First-principles data

Q: What does transition-state theory on ωB97M-V//r²SCAN+rVV10 give for the reaction Mo(CO)5* + H2 → Mo(CO)5(H2) (which leaves the surface) on Mo(CO)6-treated amorphous SiO2 (4.1 OH/nm², Mo(CO)5 adsorbed, CO released) (cell footprint 1.45 nm², gas pressure set to 10 Pa) (remark: not checked against measurements; one patch of a glass that a learned potential made; the slab has a lower form)?
A: The log10 of the net turnover frequency in s⁻¹ at 150 °C, neglecting competing reactions is -0.9, the log10 of the net turnover frequency in s⁻¹ at 250 °C, neglecting competing reactions is 0.2, the log10 of the net turnover frequency in s⁻¹ at 350 °C, neglecting competing reactions is 0.9 and the log10 of the net turnover frequency in s⁻¹ at 450 °C, neglecting competing reactions is 1.4.